DFT results

compound & space group & system & theory & remark & result \\
\hline
α-quartz SiO2 & P3221 & C on O's site next to N on O's site, charge 0, spin 1/2, about C1 symmetry, nucleus: Si with 4 O at 1.61 Å, 4.4 Å from the atom with the most spin & r²SCAN on HSE06 geometries & - & N↑ − N↓ in the atom's Voronoi cell 0.002 electrons \\
the reaction C2H4* → CH2CH* + H* on Al-terminated Al3Ti(110) & - & - & rev-vdW-DF2 & this method missed its lab check & activation energy from the adsorbed reactant 0.86 eV; transition-state energy relative to the gas-phase reactant 0.38 eV \\
diamond cubic Si & Fd-3m & interstitial Fe next to interstitial H, charge 0, spin 3/2, about Cs symmetry, nucleus: Si with 4 Si at 2.36 to 2.39 Å and 1 Fe at 2.88 Å, 2.88 Å from the atom with the most spin, mean of 2 alike & DD-PBE0 on HSE06 geometries & the isotropic part lacks core polarization & ²⁹Si a_iso -9.38 MHz; axial spin-dipolar term b of the ²⁹Si A-tensor (A∥ = a_iso + 2b) -0.55 MHz \\
gas-phase dissociative electron attachment e⁻ + InCpMe2 → InMe2⁻ + Cp & - & - & PBE0-D3(BJ)//ωB97X-D3(BJ) & not checked against measurements & 0 K thermochemical threshold energy 1.36 eV \\
Al2O3 glass & - & reaction Al-O + HCl → Al-Cl + H-O of one molecule with one Al-O bond, unreacted molecule adjacent to a 1.77 Å bond picked for a low-energy TS, target Al 4-fold coordinated by O, leaving O 3-fold by Al at 91° and 138° to the bond & r²SCAN+rVV10 & a learned potential made the glass; other bonds change too & net charge on the attacked Al by Bader partitioning 2.49 e; q_Bader(leaving O) -1.62 e; AIM charge on the chlorine atom from the reactant molecule -0.48 e; partial charge (Bader) on the transferred H 0.39 e \\
vapor-phase elimination of atomic Cl from SiClBrI2 to give SiBrI2 & - & - & CCSD(T)//ωB97X-D3(BJ) & not checked against measurements & bond dissociation energy at 0 K 4.34 eV \\
monoclinic HfO2 & P21/c & C on O's site, charge -1, spin 1/2, on the O site with 4 Hf at a mean 2.20 Å, about C1 symmetry, nucleus: O with 4 Hf at 2.15 to 2.22 Å, 2.69 Å from the atom with the most spin & r²SCAN on HSE06 geometries & this charge is never the stable one & e²qQ/h for ¹⁷O -0.71 MHz; N↑ − N↓ in the atom's Voronoi cell 0.032 electrons \\
Ru (0001), bare & - & reaction [C4H7O]* + Ru(tmm)(CO)3 → [C4H7O]Ru(tmm)(CO)2* + CO (Ru(tmm)(CO)3 = tricarbonyl(trimethylenemethane)ruthenium) at a full inhibitor layer of butanal (bound by butanal → C4H7O* + ½ H2; 3.8 per nm²), at a gas pressure of 10 Pa, in a 1.57 nm² simulation cell & transition-state theory on rev-vdW-DF2//r²SCAN+rVV10 & not checked against measurements; from a constrained structure, not a true saddle; with estimated vibrations & log10 of the net turnover frequency in s⁻¹ at 150 °C, neglecting competing reactions -25.3; log10 of the net turnover frequency in s⁻¹ at 250 °C, neglecting competing reactions -20.7; log10 of the net turnover frequency in s⁻¹ at 350 °C, neglecting competing reactions -17.5 \\
reaction AlCpCl2* → AlCpCl* + Cl* on Al/Ni-terminated NiAl(110) & - & - & RPBE//rev-vdW-DF2 & - & activation energy from the adsorbed reactant 0.41 eV; transition-state energy relative to the gas-phase reactant 0.10 eV \\
aqueous complexation of the [Zn(C2H4NO2)(H2O)4]⁺ cation by the C2H4NO2⁻ anion to produce [Zn(C2H4NO2)2(H2O)2] + 2 H2O & - & ligand, in any protonation state: glycinate & PBE0-D3(BJ)/SMD//B3LYP-D4 with no outer waters & the same calculation in ωB97M-V/SMD missed its lab check; the method's mean absolute error on like measurements is 8.8 log units & base-10 logarithm of the binding constant K at 25 °C 11.5 \\
surface reaction TiH* → Ti* + H* on the N/Ti-terminated TiN(100) surface & - & - & RPBE//rev-vdW-DF2 & this method puts whole depositions too far uphill & Δ_rE for separately adsorbed species 0.93 eV \\
nitrogen vacancy near the Si3N4/Si(111) interface & - & d = 3.6 Å into a-Si3N4 from interface 2, 3 Si nearest neighbors, E_F − E_V(Si) = 0, N2-molecule chemical potential & HSE & one site in one model; not converged with the cell's size; not checked against measurements & E_form(q = -1) 3.72 eV \\
gas-phase reaction GeBr4 + H2O → GeBr3(OH) + HBr & - & - & r²SCAN-D4//PBE0-D3(BJ) & not checked against measurements; the barrier from the reactants' complex may be much higher & one-step enthalpic barrier at 298 K, measured from the isolated reactants 83.1 kJ mol⁻¹ \\
a-InGaZnO4 (cooling rate 3 K/ps) & - & O atom (bonded to 3 In and 1 Ga; 3.26 Å from the defect) at interstitial H (charge +1; as a hydroxyl; nearest metals Zn at 2.3 Å, In at 2.7 Å, In at 2.7 Å, In at 2.8 Å and Zn at 3.0 Å) & r²SCAN & not checked against measurements; a learned potential made the glass; without the cell's charged background, about 0.2 eV higher per unit of positive charge; with the core hole its sign may differ & initial-state ΔBE(O 1s) vs. the O mean in the defect-free film 0.40 eV; ΔE_B(O 1s, initial state) with respect to the same site in the defect-free cell -0.03 eV \\
gas-phase dissociative electron attachment e⁻ + SiH3CH2SiH2Me → SiH3CHSiH2CH3⁻ + H & - & parent molecule: 1,3-disilabutane & r²SCAN-D4//ωB97X-D3(BJ) & not checked against measurements & 0 K thermochemical threshold energy 2.34 eV \\
ZrRhGe (zirconium rhodium germanide) & Pnma & r2SCAN-relaxed structure, b < a < c & r²SCAN with spin–orbit coupling + Boltzmann transport with a constant mean free path & the same calculation in r2SCAN missed its lab check & apparent carrier concentration from the magnitude of the mean Hall coefficient at 295 K 7.32 ×10²² cm⁻³; Hall-effect mobility at 295 K per nm of carrier mean free path 0.491 cm²/(V s) \\